Sr2Bi2O5 (P21/m) was studied in r²SCAN, where its average Bader volume of Sr equals 17.6 Å^3, its average Bader volume of Bi equals 24.2 Å^3 and its average Bader volume of O equals 17.4 Å^3. Sr6Bi2NS (Fm-3m) was studied in r²SCAN+rVV10, where its average Bader volume of Sr equals 21.9 Å^3, its average Bader volume of Bi equals 66.8 Å^3, its average Bader volume of N equals 20.4 Å^3 and its average Bader volume of S equals 31.9 Å^3. Within r²SCAN+rVV10, BiY3K4Se8 (R-3m) is found to have an average Bader volume of K of 21.3 Å^3, an average Bader volume of Y of 15.4 Å^3, an average Bader volume of Bi of 23.3 Å^3 and an average Bader volume of Se of 38.5 Å^3. Al3Ir2NiTi2Hf (Amm2) was studied in r²SCAN, where its average Bader volume of Hf equals 13.0 Å^3, its average Bader volume of Ti equals 10.0 Å^3, its average Bader volume of Ni equals 24.3 Å^3, its average Bader volume of Ir equals 27.7 Å^3 and its average Bader volume of Al equals 8.3 Å^3. Within r²SCAN, RhRu2Y3 (Cmmm) is found to have an average Bader volume of Y of 14.4 Å^3, an average Bader volume of Ru of 24.9 Å^3 and an average Bader volume of Rh of 24.8 Å^3. Within r²SCAN, Sc3RhIn2Al3 (P-62m) is found to have an average Bader volume of Sc of 12.3 Å^3, an average Bader volume of Rh of 33.4 Å^3, an average Bader volume of In of 33.3 Å^3 and an average Bader volume of Al of 12.6 Å^3. Zn5Pt6Co (Immm) was studied in r²SCAN, where its average Bader volume of Co equals 10.2 Å^3, its average Bader volume of Pt equals 18.1 Å^3 and its average Bader volume of Zn equals 10.0 Å^3. Ag5BS4 (Pmmn) was studied in r²SCAN, where its average Bader volume of Ag equals 19.1 Å^3, its average Bader volume of B equals 3.8 Å^3 and its average Bader volume of S equals 21.4 Å^3. Pd3AuSn (Cmcm) was studied in r²SCAN, where its average Bader volume of Pd equals 16.1 Å^3, its average Bader volume of Au equals 19.3 Å^3 and its average Bader volume of Sn equals 16.5 Å^3. Within r²SCAN+rVV10, Na5RbP2 (Immm) is found to have an average Bader volume of Rb of 36.4 Å^3, an average Bader volume of Na of 13.4 Å^3 and an average Bader volume of P of 66.9 Å^3. Within r²SCAN+rVV10, C8H10CuN6S2 (P-1) is found to have an average Bader volume of Cu of 11.1 Å^3, an average Bader volume of C of 9.3 Å^3, an average Bader volume of N of 14.9 Å^3, an average Bader volume of H of 5.4 Å^3 and an average Bader volume of S of 29.9 Å^3. Within r²SCAN, langbeinite (sulfate of potash magnesia) is found to have an average Bader volume of K of 19.8 Å^3, an average Bader volume of Mg of 4.6 Å^3, an average Bader volume of S of 3.3 Å^3 and an average Bader volume of O of 15.5 Å^3. Within r²SCAN+rVV10, Tm2NCl3 (C2/m) is found to have an average Bader volume of Tm of 13.7 Å^3, an average Bader volume of N of 16.2 Å^3 and an average Bader volume of Cl of 27.7 Å^3. Within r²SCAN, In3Ta4Sc2C3 (C2/c) is found to have an average Bader volume of Sc of 10.4 Å^3, an average Bader volume of Ta of 15.2 Å^3, an average Bader volume of In of 25.1 Å^3 and an average Bader volume of C of 12.8 Å^3. Ir6Ti5Zr (Immm) was studied in r²SCAN, where its average Bader volume of Zr equals 12.6 Å^3, its average Bader volume of Ti equals 9.0 Å^3 and its average Bader volume of Ir equals 21.0 Å^3. Rh4NiFe3 (Pmmm) was studied in r²SCAN, where its average Bader volume of Fe equals 10.1 Å^3, its average Bader volume of Ni equals 10.8 Å^3 and its average Bader volume of Rh equals 16.1 Å^3. Within r²SCAN+rVV10, PdSr3Ba (Cmmm) is found to have an average Bader volume of Ba of 49.3 Å^3, an average Bader volume of Sr of 42.1 Å^3 and an average Bader volume of Pd of 58.1 Å^3. Within r²SCAN, Fe17Pr2N3 (R-3m) is found to have an average Bader volume of Pr of 18.3 Å^3, an average Bader volume of Fe of 12.8 Å^3 and an average Bader volume of N of 10.1 Å^3. Within r²SCAN, AlGaCa2 (P4/mmm) is found to have an average Bader volume of Ca of 14.9 Å^3, an average Bader volume of Ga of 34.1 Å^3 and an average Bader volume of Al of 35.8 Å^3. GaCrV2 (Ama2) was studied in r²SCAN, where its average Bader volume of V equals 12.3 Å^3, its average Bader volume of Cr equals 13.6 Å^3 and its average Bader volume of Ga equals 17.5 Å^3. Au5Pt4 (I4/mmm) was studied in r²SCAN, where its average Bader volume of Pt equals 16.4 Å^3 and its average Bader volume of Au equals 16.5 Å^3. Within r²SCAN+rVV10, Sn2AuAgTe4 (P2/m) is found to have an average Bader volume of Ag of 20.2 Å^3, an average Bader volume of Au of 23.4 Å^3, an average Bader volume of Sn of 23.3 Å^3 and an average Bader volume of Te of 31.3 Å^3. IrFe2W (P4/mmm) was studied in r²SCAN, where its average Bader volume of W equals 14.0 Å^3, its average Bader volume of Fe equals 10.4 Å^3 and its average Bader volume of Ir equals 17.9 Å^3. Within r²SCAN, GaNiMnTi (F-43m) is found to have an average Bader volume of Ti of 10.2 Å^3, an average Bader volume of Mn of 13.4 Å^3, an average Bader volume of Ni of 14.6 Å^3 and an average Bader volume of Ga of 15.0 Å^3.